formula	space group	case	functional	remark	density of states within about 0.2 eV of the Fermi level [states/eV per atom]
MgCu₅	C2/m	(100) surface, film 3.9 angstroms in thickness	DFT (PBEsol)	-	0.325
elemental gallium	-	(010)-oriented slab, thickness: approx. 12 Å	hybrid DFT (HSE06)	doubtful	0.364
TiNbMoAl	P4mm	(110) surface, 6.9 Å film	r²SCAN+D3(BJ)-ATM+SOC	-	0.890
TiTaNbIr	F4̄3m	(110) surface, film 6.7 angstroms in thickness	MS-B86bl	-	1.135